First-principles data

Compound, Space group, Method, Calculated bandgap [eV]
TaGeB, Cmcm, DFT-PBE, 0.00
monoclinic K1 S4 Si1 Y1, #4, DD-RSH-CAM with spin-orbit coupling, 4.75